Relaxed structures from a DFT study of a Si vacancy near the interface of SiO2 on the polar faces of 4H-SiC (model 3)

They can include metastable forms and reference structures, such as a clean host or a free molecule. Learned potentials proposed many of the starting structures, and made any amorphous part.

A periodic cell (C91H8O62Si118, charge -1, net moment 1 μB), relaxed in r2SCAN:
279
Lattice="11.0972 0 0 -0.4268 11.089 0 -0.2774 0.1456 26.3739" pbc="T T T"
C 4.129 4.494 0.599
C 3.283 7.479 0.58
C 0.047 0.044 0.733
C 8.04 0.781 0.66
C 5.038 1.517 0.689
C 1.969 2.176 0.739
C 10.139 3.003 0.715
C 7.136 3.752 0.675
C 1.165 5.213 0.734
C 6.324 6.702 0.748
C 5.517 9.639 0.666
C 9.309 5.958 0.778
C 0.343 8.164 0.779
C 8.52 8.978 0.809
C 2.423 10.401 0.826
Si 3.726 2.746 1.227
Si 9.782 1.254 1.265
Si 6.746 2.016 1.307
Si 0.736 3.489 1.325
Si 8.857 4.233 1.31
Si 5.858 4.976 1.301
Si 2.874 5.734 1.263
Si 8.042 7.196 1.332
Si 5.024 7.933 1.293
Si 4.198 10.876 1.275
Si -0.094 6.447 1.359
Si 2.039 8.649 1.367
Si 10.241 9.437 1.397
Si 7.184 10.176 1.362
Si 1.636 0.535 1.607
C 9.745 1.262 3.187
C 6.743 2.008 3.19
C 3.739 2.75 3.152
C 0.763 3.486 3.216
C 8.87 4.225 3.201
C 5.874 4.971 3.186
C 2.9 5.72 3.17
C -0.081 6.447 3.24
C 8.034 7.206 3.217
C 5.026 7.929 3.188
C 2.055 8.653 3.25
C 7.18 10.151 3.231
C 4.185 10.875 3.187
C 10.193 9.412 3.271
C 1.63 0.529 3.395
Si 6.318 0.285 3.846
Si 8.457 2.497 3.83
Si 5.455 3.244 3.814
Si 2.475 3.989 3.821
Si 7.594 5.464 3.83
Si 4.6 6.203 3.831
Si 6.741 8.419 3.845
Si 3.361 1.034 3.876
Si 0.328 1.779 3.897
Si 10.581 4.724 3.853
Si 1.626 6.931 3.869
Si 9.744 7.682 3.876
Si 3.759 9.155 3.857
Si 0.784 9.871 3.938
Si 8.896 10.638 3.867
C 6.324 0.279 5.735
C 8.462 2.497 5.723
C 5.469 3.242 5.707
C 2.485 3.984 5.72
C 10.594 4.725 5.742
C 7.603 5.462 5.722
C 4.61 6.2 5.725
C 6.746 8.411 5.737
C 3.762 9.156 5.748
C 3.353 1.028 5.756
C 0.343 1.769 5.772
C 1.633 6.933 5.758
C 9.745 7.677 5.765
C 0.784 9.88 5.805
C 8.892 10.627 5.756
Si 6.751 2.009 6.35
Si 1.636 0.531 6.395
Si 9.736 1.265 6.378
Si 3.77 2.758 6.359
Si 0.779 3.497 6.376
Si 8.887 4.23 6.354
Si 5.895 4.969 6.351
Si 2.909 5.703 6.378
Si -0.071 6.445 6.397
Si 8.034 7.183 6.374
Si 5.038 7.92 6.375
Si 2.064 8.651 6.413
Si 10.169 9.395 6.416
Si 7.18 10.132 6.375
Si 4.195 10.876 6.382
C 9.741 1.256 8.245
C 6.756 2.006 8.226
C 3.771 2.755 8.228
C 8.9 4.234 8.229
C 5.903 4.97 8.231
C 1.635 0.524 8.276
C 0.785 3.49 8.255
C 2.909 5.703 8.264
C -0.059 6.449 8.288
C 8.049 7.183 8.254
C 5.04 7.916 8.257
C 2.064 8.651 8.298
C 10.176 9.396 8.304
C 7.184 10.122 8.257
C 4.191 10.872 8.257
Si 8.034 0.764 8.871
Si 5.041 1.518 8.868
Si 2.075 2.254 8.881
Si 10.162 2.981 8.86
Si 7.197 3.737 8.855
Si 4.194 4.474 8.88
Si 1.211 5.206 8.928
Si 9.33 5.956 8.906
Si 6.342 6.7 8.878
Si 3.339 7.418 8.934
Si 8.472 8.897 8.931
Si 5.472 9.641 8.896
Si 2.489 10.377 8.923
Si -0.505 11.129 8.926
Si 0.362 8.168 8.964
C 8.027 0.755 10.741
C 5.037 1.518 10.737
C 10.163 2.961 10.723
C 7.224 3.744 10.72
C 6.36 6.715 10.747
C 2.086 2.252 10.752
C 4.207 4.477 10.75
C 1.21 5.177 10.84
C 9.355 5.96 10.797
C 3.335 7.408 10.834
C 8.486 8.892 10.838
C 5.469 9.64 10.777
C 2.487 10.376 10.818
C -0.508 11.137 10.829
C 0.373 8.169 10.886
Si 6.751 2.019 11.315
Si 0.768 3.422 11.325
Si 5.934 4.982 11.315
Si 1.645 0.546 11.419
Si 9.69 1.269 11.433
Si 3.793 2.77 11.421
Si 8.95 4.225 11.38
Si 5.058 7.908 11.415
Si 7.18 10.126 11.403
Si 4.2 10.893 11.407
Si 2.933 5.659 11.488
Si -0.044 6.424 11.509
Si 8.061 7.149 11.468
Si 2.091 8.658 11.52
Si 10.184 9.421 11.509
O 0.637 3.192 12.949
C 6.74 2.028 13.122
C 5.987 5.026 13.11
C 9.044 4.235 13.228
C 1.647 0.593 13.298
C 3.837 2.879 13.318
C 5.077 7.902 13.279
C 7.165 10.119 13.277
C 4.199 10.934 13.293
C 9.636 1.287 13.373
C 3.015 5.556 13.392
C 0.006 6.457 13.422
C 8.091 7.125 13.401
C 10.196 9.475 13.443
C 2.13 8.665 13.473
Si 6.344 0.364 13.781
Si 0.275 1.793 13.813
Si 3.374 1.153 13.888
Si 8.29 2.661 13.903
Si 5.6 3.392 13.92
Si 7.625 5.267 13.935
Si 4.717 6.107 13.885
Si 6.777 8.36 13.874
Si 9.785 7.721 14.033
Si 3.893 9.18 13.981
Si 0.844 9.992 14.04
Si 8.804 10.657 13.997
C 3.485 4.188 14.063
Si 1.739 6.865 14.066
Si 10.496 4.907 14.24
C 7.155 3.752 15.139
O 0.599 4.175 15.194
O 6.457 0.539 15.406
O 3.37 1.017 15.526
O 4.931 6.172 15.509
H 9.802 7.849 15.503
O 6.727 8.291 15.508
O 9.641 5.423 15.603
O 4.237 9.186 15.622
O 8.494 10.699 15.646
O 1.669 7.047 15.717
O 0.938 10.364 15.674
Si 0.317 2.712 15.967
H 7.164 3.759 16.224
Si 2.201 0.445 16.479
Si 5.545 8.752 16.521
Si 7.124 11.092 16.46
O 1.291 1.762 16.876
O 10.286 3.291 17.043
Si 10.175 4.936 17.059
Si 4.668 6.097 17.079
Si 1.731 6.532 17.249
O 6.317 9.954 17.314
O 7.919 1.204 17.466
O 3.138 5.785 17.474
O 0.507 5.536 17.553
O 5.133 7.588 17.579
O 5.501 4.927 17.814
O 2.428 10.918 17.815
O 9.153 5.577 18.143
O 1.685 7.679 18.413
Si 7.593 1.707 18.938
O 7.016 3.214 18.995
Si 5.697 4.132 19.195
Si 2.478 10.624 19.394
Si 9.531 6.319 19.533
O 10.409 7.689 19.459
O 4.436 3.189 19.61
O 6.507 0.735 19.67
Si 0.842 8.185 19.707
O 8.977 1.645 19.785
O 3.779 9.695 19.768
O 1.127 9.791 19.796
O 2.982 0.972 20.165
O 8.119 6.754 20.168
O 5.947 5.216 20.374
O 10.365 5.203 20.389
O 5.758 7.873 20.522
Si 3.816 2.231 20.773
Si 6.673 6.579 20.848
Si 4.673 9.002 20.945
O 1.246 7.611 21.187
Si 6.247 0.646 21.274
Si 9.036 1.69 21.39
O 5.02 1.616 21.671
O 5.489 10.205 21.682
O 2.9 3.119 21.759
Si 10.315 4.513 21.843
O 9.423 3.172 21.864
O 10.114 0.648 21.986
O 7.588 1.223 21.981
O 3.667 8.268 21.968
O 2.788 5.759 22.096
Si 2.4 7.326 22.287
O 6.978 6.41 22.441
O 0.668 4.219 22.471
Si 2.274 4.318 22.631
O 9.548 5.562 22.776
O 8.747 9.632 23.248
Si 8.176 6.013 23.445
Si 9.505 11.056 23.432
O 2.002 7.614 23.87
O -0.121 11.024 24.099
O 2.684 4.23 24.212
O 8.646 7.281 24.312
Si 8.057 8.75 24.418
O 9.031 0.828 24.452
O 7.724 4.931 24.525
O 6.451 8.633 24.509
O 5.257 4.101 24.609
O 7.156 2.433 24.654
O 4.088 6.412 24.745
O 3.963 9.112 24.674
O 5.955 11.112 24.659
Si 3.171 7.734 25.046
Si 3.913 4.83 25.108
Si 7.597 0.991 25.183
Si 6.739 3.865 25.204
Si 5.384 9.681 25.186
Si 0.832 0.385 25.552
O 1.377 1.958 25.69
O 8.548 9.444 25.784
O 1.754 10.537 25.773
H 4.77 1.644 25.964
H 9.896 3.171 25.99
H 0.837 5.354 26.009
H 6.064 6.845 26.027
H 9.07 6.118 26.064
H 0.067 8.32 26.055

A periodic cell (C91H8O62Si118, charge +2), relaxed in r2SCAN:
279
Lattice="11.0972 0 0 -0.4268 11.089 0 -0.2774 0.1456 26.3739" pbc="T T T"
C 4.133 4.496 0.6
C 3.287 7.481 0.588
C 0.052 0.047 0.737
C 8.043 0.782 0.661
C 5.042 1.519 0.692
C 1.973 2.178 0.741
C 10.142 3.005 0.716
C 7.14 3.754 0.674
C 1.168 5.216 0.737
C 5.519 9.641 0.669
C 9.311 5.96 0.781
C 6.325 6.704 0.752
C 0.347 8.166 0.783
C 8.522 8.979 0.811
C 2.427 10.404 0.833
Si 3.73 2.748 1.218
Si 9.785 1.255 1.255
Si 6.75 2.018 1.298
Si 0.74 3.491 1.318
Si 8.859 4.234 1.3
Si 5.86 4.977 1.292
Si 2.879 5.736 1.256
Si 8.044 7.198 1.326
Si 5.026 7.936 1.288
Si 4.202 10.878 1.269
Si -0.091 6.449 1.352
Si 2.042 8.652 1.363
Si 10.243 9.44 1.389
Si 7.185 10.178 1.355
Si 1.638 0.538 1.605
C 9.747 1.265 3.192
C 6.746 2.01 3.194
C 3.743 2.752 3.158
C 0.765 3.488 3.22
C 8.873 4.227 3.205
C 5.878 4.973 3.189
C 2.903 5.722 3.176
C -0.078 6.45 3.244
C 8.036 7.208 3.222
C 5.029 7.932 3.195
C 7.183 10.153 3.236
C 4.188 10.878 3.194
C 2.059 8.656 3.257
C 10.195 9.415 3.275
C 1.634 0.533 3.402
Si 6.321 0.288 3.836
Si 8.459 2.499 3.819
Si 5.459 3.247 3.802
Si 2.478 3.991 3.808
Si 10.584 4.726 3.841
Si 7.598 5.467 3.819
Si 4.604 6.206 3.819
Si 6.744 8.422 3.836
Si 3.763 9.158 3.848
Si 3.365 1.037 3.866
Si 0.33 1.782 3.886
Si 1.629 6.934 3.857
Si 9.746 7.685 3.864
Si 0.786 9.874 3.928
Si 8.899 10.64 3.857
C 6.328 0.283 5.744
C 8.463 2.5 5.731
C 5.473 3.246 5.714
C 2.488 3.986 5.725
C 10.597 4.727 5.747
C 7.607 5.466 5.726
C 4.614 6.204 5.731
C 6.749 8.414 5.744
C 3.356 1.03 5.763
C 0.345 1.771 5.777
C 1.635 6.937 5.763
C 9.746 7.68 5.769
C 3.766 9.159 5.757
C 0.785 9.883 5.81
C 8.894 10.63 5.761
Si 6.754 2.012 6.337
Si 3.773 2.76 6.338
Si 8.889 4.233 6.34
Si 5.902 4.973 6.331
Si 1.637 0.533 6.377
Si 9.736 1.267 6.364
Si 0.781 3.499 6.357
Si 2.912 5.707 6.355
Si -0.07 6.449 6.377
Si 8.037 7.186 6.36
Si 5.043 7.924 6.362
Si 2.066 8.655 6.395
Si 10.17 9.398 6.4
Si 7.183 10.135 6.362
Si 4.199 10.88 6.369
C 6.758 2.01 8.242
C 3.774 2.759 8.235
C 8.903 4.238 8.235
C 5.913 4.975 8.236
C 1.637 0.527 8.282
C 9.741 1.257 8.25
C 0.787 3.491 8.263
C 2.913 5.707 8.269
C -0.058 6.454 8.289
C 8.051 7.187 8.263
C 5.045 7.92 8.27
C 2.065 8.657 8.302
C 10.178 9.399 8.308
C 7.186 10.124 8.267
C 4.193 10.877 8.271
Si 5.046 1.52 8.844
Si 10.16 2.981 8.844
Si 7.204 3.743 8.844
Si 4.209 4.482 8.835
Si 8.037 0.764 8.861
Si 2.074 2.254 8.851
Si 1.205 5.212 8.893
Si 9.333 5.96 8.89
Si 6.349 6.703 8.869
Si 3.341 7.428 8.902
Si 0.362 8.174 8.946
Si 8.474 8.901 8.919
Si 5.476 9.646 8.887
Si 2.49 10.38 8.909
Si -0.506 11.13 8.91
C 10.165 2.959 10.72
C 7.23 3.749 10.735
C 4.224 4.487 10.747
C 8.024 0.755 10.752
C 5.039 1.526 10.762
C 2.09 2.252 10.764
C 1.209 5.182 10.841
C 9.362 5.963 10.8
C 6.364 6.713 10.766
C 3.336 7.416 10.842
C 8.487 8.897 10.846
C 5.466 9.646 10.791
C 2.488 10.378 10.826
C -0.506 11.14 10.833
C 0.372 8.176 10.889
Si 6.767 2.024 11.299
Si 3.786 2.781 11.271
Si 0.755 3.423 11.311
Si 5.958 4.985 11.319
Si 2.928 5.672 11.342
Si 1.64 0.536 11.409
Si 9.694 1.267 11.419
Si 8.965 4.23 11.368
Si 5.064 7.914 11.396
Si 7.182 10.124 11.403
Si 4.193 10.887 11.405
Si -0.046 6.44 11.495
Si 8.075 7.157 11.459
Si 2.077 8.668 11.509
Si 10.184 9.426 11.504
O 0.646 3.193 12.945
C 6.752 2.016 13.126
C 9.071 4.233 13.224
C 5.994 5.012 13.157
C 1.645 0.607 13.297
C 5.058 7.906 13.282
C 7.156 10.111 13.29
C 4.195 10.959 13.307
C 9.636 1.276 13.373
C 3 5.511 13.385
C 0.015 6.46 13.423
C 8.103 7.127 13.407
C 3.76 2.982 13.466
C 2.127 8.681 13.484
C 10.197 9.48 13.451
C 3.194 4.183 13.56
Si 6.352 0.344 13.816
Si 0.264 1.805 13.83
Si 3.334 1.092 13.935
Si 8.359 2.648 13.899
Si 4.806 6.175 13.9
Si 6.789 8.356 13.89
Si 5.841 3.375 13.975
Si 7.696 5.29 13.962
Si 3.877 9.197 14.006
Si 8.801 10.648 14.018
Si 1.661 6.957 14.119
Si 9.788 7.733 14.051
Si 0.825 10.008 14.063
Si 10.528 4.902 14.253
C 7.269 3.751 15.177
O 0.652 4.174 15.181
O 6.47 0.551 15.426
O 4.795 5.932 15.496
H 9.813 7.847 15.52
O 6.681 8.199 15.508
O 3.362 1.033 15.553
O 9.649 5.422 15.585
O 4.238 9.191 15.623
O 1.703 7.046 15.741
O 0.937 10.389 15.68
O 8.485 10.677 15.654
Si 0.306 2.729 15.986
H 7.289 3.739 16.261
Si 2.188 0.453 16.534
Si 5.535 8.73 16.537
Si 7.132 11.088 16.498
O 1.289 1.787 16.878
O 10.25 3.312 17.01
Si 10.13 4.957 17.085
Si 4.625 6.021 17.114
Si 1.711 6.527 17.304
O 6.323 9.919 17.302
O 7.93 1.191 17.486
O 0.477 5.535 17.525
O 3.093 5.727 17.487
O 5.087 7.528 17.518
O 5.483 4.87 17.81
O 2.423 10.917 17.837
O 9.11 5.613 18.133
O 1.678 7.672 18.439
Si 7.603 1.695 18.975
O 7.025 3.203 18.978
Si 5.7 4.099 19.224
O 10.397 7.686 19.447
Si 2.471 10.62 19.436
O 4.439 3.16 19.618
Si 9.5 6.33 19.556
O 6.509 0.723 19.679
Si 0.819 8.187 19.744
O 8.991 1.641 19.797
O 3.774 9.688 19.77
O 1.111 9.79 19.797
O 2.968 0.972 20.179
O 8.09 6.773 20.169
O 5.946 5.21 20.365
O 10.337 5.186 20.36
O 5.717 7.852 20.511
Si 3.811 2.222 20.802
Si 6.651 6.579 20.867
Si 4.658 8.996 20.965
O 1.22 7.608 21.208
Si 6.25 0.633 21.293
Si 9.047 1.687 21.41
O 5.018 1.598 21.683
O 5.493 10.19 21.687
O 2.901 3.126 21.767
Si 10.306 4.517 21.837
O 9.418 3.175 21.869
O 10.124 0.644 21.994
O 7.592 1.218 21.983
O 3.636 8.282 21.978
O 2.784 5.766 22.098
Si 2.383 7.325 22.309
O 0.663 4.235 22.455
O 6.958 6.41 22.452
Si 2.267 4.326 22.637
O 9.534 5.588 22.737
O 8.749 9.628 23.252
Si 8.172 6.016 23.445
Si 9.512 11.047 23.439
O 1.99 7.611 23.889
O -0.113 11.015 24.103
O 2.678 4.237 24.217
O 8.641 7.276 24.321
Si 8.059 8.748 24.421
O 9.039 0.826 24.456
O 7.742 4.919 24.519
O 6.453 8.63 24.518
O 5.26 4.108 24.607
O 7.152 2.428 24.655
O 3.96 9.116 24.68
O 5.957 11.111 24.659
O 4.088 6.417 24.751
Si 3.915 4.835 25.102
Si 3.171 7.737 25.05
Si 7.601 0.989 25.177
Si 6.743 3.865 25.194
Si 5.385 9.68 25.182
Si 0.84 0.385 25.55
O 1.383 1.958 25.696
O 8.553 9.443 25.789
O 1.76 10.537 25.783
H 4.773 1.645 25.966
H 9.899 3.173 25.991
H 0.842 5.356 26.011
H 6.065 6.85 26.03
H 9.071 6.123 26.066
H 0.073 8.323 26.058

A periodic cell (C91H8O62Si118, charge -1, net moment 1 μB), relaxed in r2SCAN:
279
Lattice="11.0972 0 0 -0.4268 11.089 0 -0.2774 0.1456 26.3739" pbc="T T T"
C 4.136 4.495 0.602
C 3.293 7.479 0.581
C 0.057 0.045 0.733
C 8.049 0.783 0.659
C 5.046 1.518 0.691
C 1.978 2.177 0.741
C 10.148 3.004 0.715
C 7.142 3.752 0.677
C 1.174 5.214 0.736
C 6.332 6.702 0.749
C 5.525 9.64 0.667
C 9.317 5.958 0.776
C 0.353 8.164 0.78
C 8.529 8.978 0.808
C 2.432 10.402 0.827
Si 3.735 2.746 1.229
Si 9.791 1.255 1.264
Si 6.754 2.016 1.309
Si 0.746 3.49 1.326
Si 8.865 4.233 1.308
Si 5.865 4.976 1.303
Si 2.883 5.735 1.265
Si 8.051 7.196 1.331
Si 5.033 7.934 1.293
Si 4.206 10.877 1.276
Si -0.085 6.447 1.359
Si 2.048 8.649 1.367
Si 10.25 9.437 1.397
Si 7.193 10.177 1.36
Si 1.645 0.536 1.607
C 9.755 1.263 3.187
C 6.753 2.008 3.192
C 3.749 2.75 3.155
C 0.773 3.486 3.217
C 8.88 4.224 3.201
C 5.883 4.971 3.188
C 2.91 5.72 3.173
C -0.071 6.446 3.24
C 8.044 7.205 3.216
C 5.036 7.929 3.19
C 7.191 10.151 3.23
C 4.195 10.875 3.188
C 2.066 8.653 3.251
C 10.203 9.412 3.271
C 1.641 0.53 3.395
Si 6.328 0.285 3.846
Si 8.467 2.497 3.83
Si 5.465 3.244 3.816
Si 2.486 3.988 3.823
Si 7.604 5.464 3.831
Si 4.61 6.204 3.832
Si 6.752 8.418 3.844
Si 3.372 1.035 3.877
Si 0.339 1.779 3.897
Si 10.591 4.723 3.854
Si 1.636 6.931 3.869
Si 9.754 7.681 3.874
Si 3.77 9.156 3.858
Si 0.795 9.872 3.937
Si 8.907 10.638 3.866
C 6.336 0.279 5.736
C 8.472 2.497 5.724
C 5.48 3.242 5.71
C 2.497 3.983 5.723
C 10.606 4.722 5.745
C 7.614 5.461 5.722
C 4.621 6.2 5.728
C 6.758 8.41 5.736
C 3.366 1.029 5.757
C 0.355 1.769 5.772
C 1.643 6.933 5.759
C 9.755 7.674 5.762
C 3.774 9.157 5.75
C 0.795 9.882 5.804
C 8.903 10.627 5.754
Si 1.649 0.533 6.394
Si 9.747 1.264 6.377
Si 6.762 2.009 6.353
Si 3.782 2.756 6.363
Si 0.792 3.495 6.38
Si 8.897 4.228 6.357
Si 5.907 4.968 6.353
Si 2.92 5.703 6.378
Si -0.061 6.443 6.396
Si 8.046 7.181 6.373
Si 5.051 7.921 6.374
Si 2.074 8.652 6.41
Si 10.179 9.393 6.411
Si 7.191 10.131 6.373
Si 4.208 10.879 6.385
C 9.754 1.252 8.242
C 6.769 2.006 8.23
C 3.786 2.754 8.236
C 8.911 4.231 8.23
C 5.917 4.968 8.235
C 1.654 0.529 8.275
C 0.8 3.486 8.262
C 2.92 5.703 8.265
C -0.05 6.445 8.287
C 8.061 7.18 8.255
C 5.053 7.918 8.257
C 2.073 8.654 8.293
C 10.188 9.39 8.294
C 7.195 10.12 8.255
C 4.205 10.877 8.262
Si 8.047 0.762 8.87
Si 5.06 1.521 8.882
Si 2.093 2.255 8.895
Si 10.172 2.977 8.864
Si 7.211 3.734 8.864
Si 4.208 4.473 8.878
Si 1.218 5.204 8.927
Si 9.341 5.949 8.911
Si 6.354 6.699 8.878
Si 3.349 7.423 8.921
Si 8.483 8.895 8.926
Si 5.483 9.644 8.896
Si 2.503 10.379 8.921
Si -0.486 11.121 8.913
Si 0.372 8.164 8.96
C 8.041 0.747 10.734
C 10.174 2.954 10.72
C 7.234 3.741 10.734
C 5.064 1.527 10.763
C 2.115 2.255 10.781
C 4.217 4.483 10.751
C 1.218 5.176 10.843
C 9.364 5.949 10.802
C 6.369 6.713 10.75
C 3.345 7.419 10.817
C 8.496 8.889 10.831
C 5.476 9.646 10.78
C 2.504 10.377 10.814
C -0.481 11.122 10.795
C 0.383 8.16 10.88
Si 6.793 2.015 11.345
Si 0.772 3.417 11.339
Si 5.943 4.981 11.319
Si 1.654 0.538 11.417
Si 9.718 1.244 11.415
Si 3.824 2.784 11.434
Si 8.959 4.211 11.409
Si 2.936 5.679 11.439
Si 5.066 7.914 11.398
Si 7.192 10.125 11.401
Si 4.207 10.899 11.418
Si -0.042 6.419 11.514
Si 8.076 7.147 11.466
Si 2.096 8.663 11.508
Si 10.198 9.419 11.496
O 0.588 3.178 12.951
C 5.954 5.015 13.125
C 6.803 2.008 13.162
C 1.654 0.59 13.289
C 9.665 1.225 13.281
C 9.029 4.233 13.25
C 5.068 7.914 13.269
C 7.162 10.106 13.275
C 4.194 10.956 13.313
C 3.84 2.952 13.403
C 2.999 5.584 13.358
C -0.002 6.445 13.432
C 8.089 7.121 13.389
C 10.203 9.457 13.423
C 2.13 8.668 13.463
C 2.992 4.126 13.677
Si 6.355 0.354 13.799
Si 0.242 1.764 13.801
Si 4.717 6.158 13.85
Si 3.346 1.162 13.923
Si 5.742 3.343 13.927
Si 6.785 8.353 13.861
Si 7.613 5.266 13.961
Si 9.781 7.716 14.027
Si 3.881 9.196 13.983
Si 0.836 9.989 14.025
Si 8.817 10.65 13.965
Si 8.398 2.63 14.055
Si 1.709 6.891 14.064
Si 10.46 4.896 14.263
C 7.11 3.834 15.175
O 0.513 4.125 15.227
O 6.442 0.499 15.427
O 4.782 5.99 15.478
H 9.792 7.864 15.495
O 6.698 8.216 15.488
O 3.284 1.055 15.559
O 9.606 5.452 15.616
O 4.237 9.178 15.618
O 8.5 10.671 15.62
O 1.687 7.048 15.715
O 0.92 10.33 15.661
Si 0.096 2.658 15.97
H 7.141 3.798 16.256
Si 2.1 0.452 16.488
Si 5.547 8.731 16.507
Si 7.145 11.068 16.451
O 1.109 1.702 16.869
Si 10.128 4.975 17.082
Si 4.617 6.051 17.069
O 10.223 3.344 17.152
Si 1.704 6.556 17.26
O 6.351 9.906 17.299
O 7.932 1.168 17.469
O 3.092 5.775 17.509
O 5.112 7.54 17.52
O 0.457 5.599 17.556
O 5.46 4.896 17.806
O 2.357 10.944 17.823
O 9.108 5.653 18.151
O 1.676 7.716 18.413
Si 7.6 1.699 18.928
O 7.021 3.207 18.97
Si 5.704 4.123 19.191
Si 2.459 10.644 19.398
Si 9.514 6.366 19.544
O 10.401 7.73 19.473
O 4.446 3.191 19.631
O 6.503 0.743 19.668
Si 0.837 8.205 19.719
O 3.771 9.713 19.75
O 8.98 1.634 19.779
O 1.123 9.807 19.834
O 2.983 0.985 20.177
O 8.117 6.814 20.205
O 5.976 5.222 20.351
O 10.347 5.236 20.384
O 5.727 7.872 20.508
Si 3.82 2.237 20.79
Si 6.663 6.596 20.849
Si 4.659 9.017 20.932
O 1.243 7.605 21.189
Si 6.251 0.652 21.273
Si 9.045 1.688 21.381
O 5.025 1.618 21.685
O 5.489 10.209 21.67
O 2.902 3.127 21.773
O 9.441 3.171 21.842
Si 10.309 4.527 21.829
O 10.122 0.65 21.985
O 7.596 1.225 21.977
O 3.651 8.296 21.962
O 2.807 5.77 22.098
Si 2.402 7.334 22.286
O 6.947 6.417 22.446
O 0.668 4.255 22.457
Si 2.274 4.335 22.631
O 9.518 5.548 22.773
O 8.756 9.636 23.247
Si 8.154 6.019 23.441
Si 9.514 11.059 23.43
O 2.01 7.613 23.874
O -0.112 11.028 24.099
O 2.673 4.247 24.216
O 8.647 7.284 24.301
Si 8.066 8.754 24.416
O 9.04 0.828 24.453
O 7.695 4.953 24.534
O 6.46 8.642 24.512
O 5.246 4.077 24.614
O 7.174 2.441 24.653
O 4.1 6.41 24.748
O 3.972 9.112 24.675
O 5.96 11.12 24.66
Si 3.182 7.732 25.047
Si 3.913 4.829 25.11
Si 7.606 0.996 25.182
Si 6.733 3.864 25.206
Si 5.391 9.686 25.187
Si 0.841 0.386 25.552
O 1.387 1.959 25.691
O 8.563 9.441 25.784
O 1.763 10.538 25.774
H 4.777 1.645 25.966
H 9.906 3.171 25.99
H 0.849 5.354 26.01
H 6.072 6.845 26.028
H 9.079 6.119 26.061
H 0.078 8.32 26.056
